amorphous Ga-Zn oxide (Ga:Zn = 2:1), Zn atom (bonded to 5 O; to 6 O without the defect; 2.34 Å from the defect) at an O vacancy (charge 0; the missing O was bonded to 2 Ga and 1 Zn; nearest metals Ga at 1.5 Å, Ga at 1.5 Å, Zn at 2.3 Å, Ga at 2.9 Å and Ga at 3.3 Å) by HSE06 on r2SCAN geometries (remark: such values missed their lab check; a learned potential made the glass) → zinc-67 quadrupolar coupling C_Q 15.1 MHz
a-InZnO (In:Zn = 1:3), Zn atom (bonded to 5 O at 2.02 to 2.10 Å), non-defective cell, melt-quench realization 7 by HSE06 on r2SCAN geometries (remark: such values missed their lab check; a learned potential made the glass) → zinc-67 quadrupolar coupling C_Q 17.3 MHz
a-GaZnO (Ga:Zn = 1:2), Zn atom (bonded to 4 O; 3.63 Å from the defect) at interstitial H (charge -1; as H on metal; nearest metals Ga at 1.6 Å, Ga at 2.4 Å, Zn at 3.0 Å, Zn at 3.2 Å and Zn at 3.3 Å) by HSE06 on r2SCAN geometries (remark: such values missed their lab check; a learned potential made the glass; usually not the lowest form at this charge; includes a lasting rearrangement of the glass) → zinc-67 quadrupolar coupling C_Q 33.4 MHz
amorphous In-Zn oxide (In:Zn = 1:5), Zn atom (bonded to 4 O; 3.48 Å from the defect) at an O vacancy (charge 0; the missing O was bonded to 4 Zn; nearest metals Zn at 1.6 Å, Zn at 1.7 Å, Zn at 1.8 Å, Zn at 2.5 Å and In at 3.0 Å) by LAK on r2SCAN geometries (remark: such values missed their lab check; a learned potential made the glass; it may ionize in a larger cell; the sign means little, as η is near 1) → zinc-67 quadrupolar coupling C_Q -17.2 MHz
a-InZnO (In:Zn = 1:1), Zn atom (bonded to 3 O; 3.77 Å from the defect) at an O vacancy holding one H (charge -1; as H on metal; the missing O was bonded to 1 In and 2 Zn; nearest metals Zn at 1.7 Å, In at 1.9 Å, Zn at 2.0 Å, Zn at 3.1 Å and Zn at 3.4 Å) by DFT-r2SCAN (remark: such values missed their lab check; a learned potential made the glass; it may ionize in a larger cell; metals trap two of the electrons, and in HSE06 such forms are almost never as stable as charge +1) → zinc-67 quadrupolar coupling C_Q 50.2 MHz, EFG tensor asymmetry 0.22
a-GaZnO (Ga:Zn = 1:5), Zn atom (bonded to 4 O; 3.72 Å from the defect) at an O vacancy (charge 0; the missing O was bonded to 1 Ga and 2 Zn; nearest metals Zn at 1.6 Å, Zn at 1.6 Å, Ga at 2.4 Å, Zn at 2.7 Å and Zn at 2.8 Å) by LAK on r2SCAN geometries (remark: such values missed their lab check; a learned potential made the glass) → zinc-67 quadrupolar coupling C_Q 27.4 MHz
amorphous-phase InGaZnO4, Zn atom (bonded to 5 O; 2.72 Å from the defect) at an O vacancy holding one H (charge -1; as H on metal; the missing O was bonded to 2 In and 1 Zn; nearest metals In at 1.8 Å, In at 1.9 Å, Zn at 2.2 Å, Ga at 2.8 Å and Ga at 3.0 Å) by HSE06 on r2SCAN geometries (remark: such values missed their lab check; a learned potential made the glass; the structure isn't a minimum in HSE06; it may ionize in a larger cell; metals trap two of the electrons, and in HSE06 such forms are almost never as stable as charge +1) → zinc-67 quadrupolar coupling C_Q 12.2 MHz
amorphous In-Ga-Zn oxide (In:Ga:Zn = 1:3:6), Zn atom (bonded to 4 O; 3.07 Å from the defect) at an O vacancy holding one H (charge -1; as H on metal; the missing O was bonded to 4 Zn; nearest metals Zn at 1.6 Å, Zn at 1.8 Å, Zn at 1.8 Å, Zn at 2.3 Å and Zn at 3.1 Å) by HSE06 on r2SCAN geometries (remark: such values missed their lab check; a learned potential made the glass; metals trap two of the electrons, and in HSE06 such forms are almost never as stable as charge +1) → zinc-67 quadrupolar coupling C_Q 18.5 MHz
amorphous indium gallium zinc oxide with an atomic ratio of In:Ga:Zn = 5:1:6, Zn atom (bonded to 4 O; 3.82 Å from the defect) at an O vacancy (charge +2; the missing O was bonded to 2 In and 2 Zn; nearest metals Zn at 2.1 Å, In at 2.2 Å, In at 2.6 Å, Zn at 2.8 Å and Zn at 3.1 Å) by HSE06 on r2SCAN geometries (remark: such values missed their lab check; a learned potential made the glass) → zinc-67 quadrupolar coupling C_Q -11.2 MHz
a-InZnO (In:Zn = 1:2), Zn atom (bonded to 4 O; 3.57 Å from the defect) at interstitial H (charge -1; as H on metal; nearest metals In at 1.8 Å, Zn at 1.9 Å, Zn at 2.1 Å, In at 2.9 Å and In at 2.9 Å) by LAK on r2SCAN geometries (remark: such values missed their lab check; a learned potential made the glass; usually not the lowest form at this charge) → zinc-67 quadrupolar coupling C_Q -15.0 MHz
a-InZnO (In:Zn = 2:1), Zn atom (bonded to 5 O; 3.46 Å from the defect) at interstitial H (charge -1; as H on metal; nearest metals In at 1.9 Å, In at 2.0 Å, In at 2.2 Å, In at 3.0 Å and Zn at 3.3 Å) by LAK on r2SCAN geometries (remark: such values missed their lab check; a learned potential made the glass; usually not the lowest form at this charge; includes a lasting rearrangement of the glass) → zinc-67 quadrupolar coupling C_Q 9.9 MHz
a-GaZnO (Ga:Zn = 1:1), Zn atom (bonded to 4 O; to 5 O without the defect; 2.39 Å from the defect) at an O vacancy holding one H (charge +1; as H on metal; the missing O was bonded to 2 Ga and 2 Zn; nearest metals Ga at 1.8 Å, Ga at 2.1 Å, Zn at 2.4 Å, Zn at 2.4 Å and Zn at 3.5 Å) by LAK on r2SCAN geometries (remark: such values missed their lab check; a learned potential made the glass; the sign means little, as η is near 1) → zinc-67 quadrupolar coupling C_Q 14.7 MHz
amorphous indium gallium zinc oxide with an atomic ratio of In:Ga:Zn = 1:2:1, Zn atom (bonded to 4 O at 1.92 to 2.09 Å), non-defective cell, melt-quench realization 7 by DFT-r2SCAN (remark: such values missed their lab check; a learned potential made the glass) → zinc-67 quadrupolar coupling C_Q -22.5 MHz, EFG tensor asymmetry 0.69
amorphous indium gallium zinc oxide with an atomic ratio of In:Ga:Zn = 1:1:4, Zn atom (with a share of the trapped electrons; neighbours O at 1.95, 2.00 and 2.15 Å; nearest metal In at 2.72 Å; 1.75 Å from the defect) at an O vacancy (charge 0; the missing O was bonded to 2 In and 2 Zn; nearest metals In at 1.5 Å, Zn at 1.8 Å, Zn at 2.2 Å, Ga at 3.0 Å and In at 3.1 Å) by DFT-r2SCAN (remark: such values missed their lab check; a learned potential made the glass) → zinc-67 quadrupolar coupling C_Q 17.6 MHz, EFG tensor asymmetry 0.09
amorphous indium gallium zinc oxide with an atomic ratio of In:Ga:Zn = 1:1:2, Zn atom (bonded to 4 O; 3.38 Å from the defect) at an O vacancy holding two H (charge +2; as one H on metal and a hydroxyl; the missing O was bonded to 1 Ga and 2 Zn; nearest metals Ga at 1.9 Å, Zn at 2.0 Å, Zn at 2.5 Å, Ga at 3.3 Å and Zn at 3.4 Å) by LAK on r2SCAN geometries (remark: such values missed their lab check; a learned potential made the glass) → zinc-67 quadrupolar coupling C_Q 33.7 MHz